Simulation summary

BaO in F$\bar{4}$3m, cubic by hybrid DFT (HSE06) → volume 25.8 Å³ per atom